DFT results

| formula | space group | system | theory | remark | result |
|---|---|---|---|---|---|
| SnCa2O4 | No. 55 | tin on the calcium site | HSE06 hybrid DFT | further charges may be stable | transition level (+2/0) above Ev 3.27 eV; transition level (+2/0) below Ec 1.27 eV |
| YSn2 | Cmcm | neutral Sn vacancy, site 4c at 0 0.75 0.25, Sn-rich | r2SCAN meta-GGA | - | energy of formation with atoms fixed at their unrelaxed positions 1.38 eV |
| monoclinic MgBa2Si2O7 | - | potassium-for-barium substitution, under the most favorable growth conditions for the defect | r2SCAN with HSE06 band edges | further charges may be stable | formation energy with the Fermi level at midgap -0.24 eV |
| Cr3C2 | No. 63 | (001) surface plane, terminated by a half-occupied layer of CrC over Cr | r2SCAN meta-GGA | - | sphere-integrated magnetic moment of the topmost chromium atoms 1.93 μ_B |
| CdYCsSe3 | No. 63 | yttrium-site vacancy, under the most favorable growth conditions for the defect | r2SCAN+rVV10 with HSE06 band edges | further charges may be stable | formation energy at the VBM for charge state +1 1.50 eV; formation energy at the VBM for charge state 0 2.40 eV; formation energy at the VBM for charge state -1 3.04 eV; formation energy at the VBM for charge state -2 4.11 eV; formation energy at the VBM for charge state -3 5.67 eV |
| beta-Ga2O3 | No. 12 | defect pair of a nitrogen-for-oxygen substitution and a zirconium-for-gallium substitution | HSE06 hybrid DFT | N_O–Zr_Ga(+5) may not be converged; the host may rearrange around N_O–Zr_Ga(+5) | Eb ((N_O–Zr_Ga)^+5 formed from N_O^+4 + Zr_Ga^+1, positive = bound) -2.37 eV |
| KHg2SO3Cl3 | No. 36 | - | r2SCAN+rVV10 | - | cell volume per atom 21.1 A^3/atom |
| Pt0.943Po0.057S2 | P-3m1 | random alloy | HSE06 hybrid DFT | - | computed band gap 1.27 eV |